Calculated properties

DFT (PBE) run on MnP-type chromium monoarsenide finished: density of states within about 0.4 eV of the Fermi level = 0.579 states/eV per atom, spin polarisation near the Fermi level = 6.95 %, largest spin moment on one atom = 2.351 μB [observed: ordered moment = 1.7 μB (MnP type, for Cr, double helical order)]
DFT (r2SCAN) run on Ti2TaAlC2 in P63mc, Nb substituting for Ta, 25% Nb finished: density of states within about 0.4 eV of the Fermi level = 0.315 states/eV per atom
DFT (r2SCAN) run on Nb₆BC₃ in C2, #5, neutral B antisite on the C site (B_C) (next to 1 C and 8 Nb), 30-atom cell finished: density of states within about 0.4 eV of the Fermi level = 0.366 states/eV per atom
DFT (PBEsol) run on Mn₃Co₂Ni₇ in P2/m, #10 finished: density of states within about 0.4 eV of the Fermi level = 1.295 states/eV per atom, spin polarisation near the Fermi level = 21.00 %, largest spin moment on one atom = 2.732 μB
DFT (LDA) run on Fe₂Ni in I4/mmm, #139, under -0.5% of biaxial strain in the (001) plane finished: density of states within about 0.4 eV of the Fermi level = 1.244 states/eV per atom, spin polarisation near the Fermi level = 10.26 %, largest spin moment on one atom = 2.086 μB
DFT (PBE) run on copper monoxide, Bi substituting for Cu (Bi_Cu) in a sheet, 25% Bi finished: density of states within about 0.4 eV of the Fermi level = 0.370 states/eV per atom
DFT (PBE) run on Ta6SnSb in Pm-3 (remark: doubtful) finished: density of states within about 0.4 eV of the Fermi level = 0.688 states/eV per atom
DFT (PBEsol) run on TaSiC₂ in P3m1, #156, Al substituting for Si (Al_Si) (site 3 of 3), 11.1% Al finished: density of states within about 0.4 eV of the Fermi level = 0.290 states/eV per atom
r2SCAN+rVV10 run on TaWS2Se2 in P3m1, Sb substituting for Ta, 1 in 4 finished: density of states within about 0.4 eV of the Fermi level = 0.186 states/eV per atom
DFT (PBE) run on Cu6SeS5 in P3m1 finished: density of states within about 0.4 eV of the Fermi level = 0.315 states/eV per atom
revTPSS run on TiSnSe4 in P-3m1, neutral Se vacancy (next to 3 Ti), 24-atom cell finished: density of states within about 0.4 eV of the Fermi level = 0.369 states/eV per atom
PBE+D3(BJ) run on NbWS₂Se₂ in Pmm2, #25 (remark: doubtful) finished: density of states within about 0.4 eV of the Fermi level = 0.445 states/eV per atom
DFT (PBEsol) run on titanium monoaluminide in C2/m, #12, Nb substituting for Ti (Nb_Ti), 1 in 18 finished: density of states within about 0.4 eV of the Fermi level = 0.674 states/eV per atom
DFT (r2SCAN) run on niobium(II) sulfide in P-6m2, #187, Ta substituting for Nb (Ta_Nb), 5.56% Ta finished: density of states within about 0.4 eV of the Fermi level = 0.581 states/eV per atom
DFT (LDA) run on Zn4ZrP2As2 in P4/mmm, Ge substituting for As (8-fold site), 25% Ge finished: density of states within about 0.4 eV of the Fermi level = 0.210 states/eV per atom
DFT (PBE) run on ordered Ta₀.₅Nb₀.₅Se₄ in P422, #89 finished: density of states within about 0.4 eV of the Fermi level = 0.257 states/eV per atom
DFT (r2SCAN) run on PdAuPb4 in I422 finished: density of states within about 0.4 eV of the Fermi level = 0.435 states/eV per atom
DFT (PBE) run on Zr₃Ti₂Si₃ in P6₃/mcm, #193, neutral Si self-interstitial (Siᵢ), 32-atom cell finished: density of states within about 0.4 eV of the Fermi level = 0.594 states/eV per atom
DFT (PBE) run on LaIn3 in Pm-3m, neutral In-on-La antisite, 32-atom cell finished: density of states within about 0.4 eV of the Fermi level = 0.545 states/eV per atom
r2SCAN+rVV10 run on ordered PtS₀.₆Se₁.₄ in P3m1, #156, Br substituting for Se (Br_Se) (site 5 of 7), 4.76% Br finished: density of states within about 0.4 eV of the Fermi level = 0.264 states/eV per atom
DFT (PBE) run on pyrite-type iridium(IV) oxide, P substituting for O (P_O), 12.5% P (remark: doubtful) finished: density of states within about 0.4 eV of the Fermi level = 0.470 states/eV per atom
DFT (r2SCAN) run on orthorhombic SrCuO₂, K substituting for Sr (K_Sr), 1 in 8 finished: density of states within about 0.4 eV of the Fermi level = 0.160 states/eV per atom
DFT (PBE) run on Pt₃CuAl₄ in R3, #146, Si substituting for Al (Si_Al) (next to 1 Cu and 6 Pt), 1 in 16 finished: density of states within about 0.4 eV of the Fermi level = 0.249 states/eV per atom
DFT (PBEsol) run on AuTl₂ in I4/mcm, #140 finished: density of states within about 0.4 eV of the Fermi level = 0.435 states/eV per atom